Task: estimate the GGA-PBEsol result for Mo4CuGa (I422, #97).
Answer: D(E) averaged from about 0.2 eV below to about 0.2 eV above EF 0.679 states/eV per atom, Voigt–Reuss–Hill shear modulus 78.19 GPa, modulus of elasticity (Hill average) 210.4 GPa, c11 307.6 GPa, c12 209.4 GPa and c13 162.4 GPa